Computed values

When the As(N) defect in wurtzite AlN (space group P63mc) (charge +1, spin 1/2, about C3v symmetry, nucleus: Al with 4 N at 1.88 to 1.90 Å, 3.61 Å from the atom with the most spin, mean of 6 alike) is calculated with hybrid DFT (HSE06) (remark: the isotropic part lacks core polarization), the isotropic ²⁷Al HFCC is -1.94 MHz and the axial hyperfine coupling constant b of ²⁷Al with A∥ = a + 2b is 0.29 MHz.

We ran PBEsol on HSE06 geometries on Al on Si's site next to N on Si's site in diamond cubic Si (space group Fd-3m) (charge -1, spin 1/2, about Cs symmetry, nucleus: Al with 1 N at 1.95 Å and 3 Si at 2.45 to 2.50 Å, part of the defect, 3.67 Å from the atom with the most spin) (remark: the isotropic part lacks core polarization) and found that its isotropic ²⁷Al HFCC is -3.31 MHz and its axial hyperfine coupling constant b of ²⁷Al with A∥ = a + 2b is 0.95 MHz.

We ran hybrid DFT (HSE06) on a nearest-neighbor Al(Si)–V(C) pair in 4H-SiC (4H polytype, charge 0, spin 1/2, on the hexagonal site of C and the quasi-cubic site of Si, about Cs symmetry, nucleus: Al with 3 C at 1.96 to 1.97 Å, part of the defect, 3.11 Å from the atom with the most spin) (remark: the isotropic part lacks core polarization) and found that its isotropic ²⁷Al HFCC is -14.7 MHz and its axial hyperfine coupling constant b of ²⁷Al with A∥ = a + 2b is -1.26 MHz.

We ran DD-PBE0 on HSE06 geometries on the Cu(Al) defect in α-Al2O3 (space group R-3c) (charge -1, spin 1/2, about C1 symmetry, nucleus: Al with 6 O at 1.84 to 1.98 Å, 3.54 Å from the atom with the most spin) (remark: the isotropic part lacks core polarization) and found that its isotropic ²⁷Al HFCC is 2.37 MHz and its axial hyperfine coupling constant b of ²⁷Al with A∥ = a + 2b is 0.69 MHz.

When a nearest-neighbor Al(Si)–H(i) pair in β-Si3N4 (charge -1, spin 1/2, about Cs symmetry, nucleus: Al with 4 N at 1.83 to 1.84 Å, part of the defect, 2.59 Å from the atom with the most spin) is calculated with PBEsol on HSE06 geometries (remark: this charge is never the stable one; the isotropic part lacks core polarization), the isotropic ²⁷Al HFCC is -0.39 MHz and the axial hyperfine coupling constant b of ²⁷Al with A∥ = a + 2b is 0.58 MHz.

We ran hybrid DFT (HSE06) on a nearest-neighbor Al(Ga)–V(Ga) pair in beta-Ga2O3 (space group C2/m) (charge -1, spin 1, on the Ga site with 4 O at a mean 1.84 Å and the Ga site with 4 O at a mean 1.84 Å, about C2h symmetry, nucleus: Al with 6 O at 1.91 to 1.98 Å, part of the defect, 3.73 Å from the atom with the most spin) (remark: the isotropic part lacks core polarization) and found that its isotropic ²⁷Al HFCC is -0.61 MHz and its axial hyperfine coupling constant b of ²⁷Al with A∥ = a + 2b is 0.40 MHz.

When a nearest-neighbor Al(Si)–F(O) pair in alpha-quartz SiO2 (space group P3221) (charge +1, spin 1/2, about C1 symmetry, nucleus: Al with 3 O at 1.65 to 1.72 Å and 1 F at 1.81 Å, part of the defect, 1.72 Å from the atom with the most spin) is calculated with r2SCAN on HSE06 geometries (remark: HSE06, which gave the structure, may spread the hole too far; the isotropic part lacks core polarization), the isotropic ²⁷Al HFCC is -28.9 MHz and the axial hyperfine coupling constant b of ²⁷Al with A∥ = a + 2b is 0.51 MHz.

We ran DD-PBE0 on HSE06 geometries on a nearest-neighbor Al(Sn)–V(O) pair in rutile SnO2 (space group P42/mnm) (charge +2, spin 1/2, about Cs symmetry, nucleus: Al with 5 O at 1.79 to 2.03 Å, part of the defect, 2.03 Å from the atom with the most spin) (remark: the isotropic part lacks core polarization) and found that its isotropic ²⁷Al HFCC is -16.1 MHz and its axial hyperfine coupling constant b of ²⁷Al with A∥ = a + 2b is 0.99 MHz.

We ran DD-PBE0 on HSE06 geometries on the Al(Ti) defect in rutile (TiO2) (charge 0, spin 1/2, about C1 symmetry, nucleus: Al with 6 O at 1.87 to 1.95 Å, part of the defect, 1.95 Å from the atom with the most spin) (remark: the isotropic part lacks core polarization) and found that its isotropic ²⁷Al HFCC is -18.0 MHz and its axial hyperfine coupling constant b of ²⁷Al with A∥ = a + 2b is 1.02 MHz.

When a nearest-neighbor Al(Ga)–V(Zn) pair in monoclinic InGaZnO4 (space group P2/m) (Ga and Zn ordered in rows, charge -1, spin 1/2, about C1 symmetry, nucleus: Al with 5 O at 1.81 to 1.99 Å, part of the defect, 3.98 Å from the atom with the most spin) is calculated with hybrid DFT (HSE06) (remark: this charge is never the stable one; the isotropic part lacks core polarization), the isotropic ²⁷Al HFCC is -0.21 MHz and the axial hyperfine coupling constant b of ²⁷Al with A∥ = a + 2b is 0.27 MHz.

We ran DD-PBE0 on HSE06 geometries on Al on La's site in hexagonal La2O3 (space group P-3m1) (charge -1, spin 1/2, about Cs symmetry, nucleus: Al with 4 O at 1.79 to 1.81 Å, part of the defect, 3.92 Å from the atom with the most spin) (remark: the cell is far too small for this state; the isotropic part lacks core polarization) and found that its isotropic ²⁷Al HFCC is 16.3 MHz and its axial hyperfine coupling constant b of ²⁷Al with A∥ = a + 2b is 0.40 MHz.

When the Al(Si) defect in sinoite (Si2N2O) (charge +1, spin 1, about C1 symmetry, nucleus: Al with 1 O at 1.67 Å and 3 N at 1.79 to 1.90 Å, part of the defect, 1.88 Å from the atom with the most spin) is calculated with PBEsol on HSE06 geometries (remark: the isotropic part lacks core polarization), the isotropic ²⁷Al HFCC is -14.0 MHz and the axial hyperfine coupling constant b of ²⁷Al with A∥ = a + 2b is -0.18 MHz.